Computed values

Within harmonic transition-state theory on rev-vdW-DF2, the reaction Ru(Me-amd)2(CO)2* → Ru(CH3NC(CH3)NCH2)(Me-amd)(CO)2* + H* on Al-terminated RuAl(100) precovered with 4.3 C2H5 per nm² (1.61 nm² cell, Me-amd: N,N'-dimethylacetamidinate) (remark: this method missed its lab check on clean surfaces' barriers; may be too fast, as any rise to the separated fragments isn't counted) is found to have a log₁₀ of the forward rate constant kf (s⁻¹) at 200 °C of -4.7, a log₁₀ of the forward rate constant kf (s⁻¹) at 300 °C of -2.3, a log₁₀ of the forward rate constant kf (s⁻¹) at 400 °C of -0.5 and a log10 of the reactive uptake coefficient at 300 °C, excluding site blocking by the layer of -14.8.
Within harmonic transition-state theory on optB88-vdW//rev-vdW-DF2, the reaction Ir(CH2CHCH2)(CH2CHCH)* → Ir(CH2CHCH2)* + CH2CHCH* on Ir(100) (remark: the same calculation in rev-vdW-DF2 missed its lab check on barriers) is found to have a log₁₀ of the forward rate constant kf (s⁻¹) at 200 °C of 9.1, a log₁₀ of the forward rate constant kf (s⁻¹) at 300 °C of 9.8, a log₁₀ of the forward rate constant kf (s⁻¹) at 400 °C of 10.3 and a log10 of the reverse rate constant in s⁻¹ at 300 °C, per site at unit coverages of 8.5.
Within harmonic transition-state theory on rev-vdW-DF2, the bond scission of adsorbed CH3C(O)CHCCCH that gives CH2C(O)CHCCCH* and H* on rhodium (100) (remark: this method missed its lab check on barriers) is found to have a log₁₀ of the forward rate constant kf (s⁻¹) at 200 °C of 9.4, a log₁₀ of the forward rate constant kf (s⁻¹) at 300 °C of 10.0, a log₁₀ of the forward rate constant kf (s⁻¹) at 400 °C of 10.3 and a log10 of the reverse rate constant in s⁻¹ at 300 °C, per site at unit coverages of 7.7.
Within harmonic transition-state theory on RPBE//rev-vdW-DF2, Cl loss from adsorbed SiCl4 to give SiCl3* and Cl* on the Ni/Si termination of NiSi(111) after preadsorption of 2.6 PF3/nm² (1.16 nm² cell) (remark: may be too fast, as any rise to the separated fragments isn't counted; the reactant is unbound in this method, so this means little) is found to have a log₁₀ of the forward rate constant kf (s⁻¹) at 200 °C of -4.5, a log₁₀ of the forward rate constant kf (s⁻¹) at 300 °C of -1.7 and a log₁₀ of the forward rate constant kf (s⁻¹) at 400 °C of 0.3.